Simulation summary

[r2SCAN] baddeleyite (zirconium oxide), Cl-La pair (Cl_O–La_Zr), charge +2, on the O site with 3 Zr at 2.05 to 2.16 Å, atom: O with 1 Cl at 1.81 Å, 2 Zr at 2.20 to 2.27 Å and 1 La at 2.43 Å, 1.8 Å from the defect: QTAIM atomic charge of O in the ground state = -0.99 e, defect-induced change in the Bader charge on oxygen = 0.31 e